DFT results

We ran r²SCAN on FeThN2 (P4/mmm, tetragonal) and found that its magnetic moment is 0.68 μ_B/atom.

We ran r2SCAN+rVV10 on Ag2ZnF4 (I4/mmm, tetragonal) and found that its magnetic moment is 0.00 μ_B/atom.